DFT results

Within r²SCAN+rVV10, the (100) facet of Zn$_{5}$S$_{2}$SeTe$_{2}$ (I$\bar{4}$m2) (film 6.1 angstroms in thickness) is found to have a surface energy of 0.53 J/m².
Within DFT (PBEsol), the (010) surface of La2PtCuGe4 (Amm2) (6.5 Å film) is found to have a surface energy of 1.28 J/m².